| formula | case | method | remark | s-orbital spin population in the atom's PAW sphere [electrons] | l = 1 projected spin population in the atom's PAW augmentation sphere [electrons] | n$_{d}$↑ − n$_{d}$↓ in the atom's PAW sphere [electrons] |
|---|---|---|---|---|---|---|
| low-density a-InGaZnO$_{4}$ model with ρ = 5.53 g·cm⁻³ | In atom (neighbours O at 2.06, 2.07, 2.10, 2.16 and 2.21 Å; nearest metal Ga at 2.99 Å; 2.66 Å from the defect) at an O vacancy (charge +1; the missing O was bonded to 2 In, 1 Ga and 1 Zn; nearest metals Zn at 1.7 Å, Ga at 1.9 Å, In at 2.3 Å, In at 2.7 Å and Zn at 3.8 Å) | HSE06 on r²SCAN geometries | a learned potential made the glass; this form is never the stable one in HSE06 | -0.001 | -0.001 | 0.004 |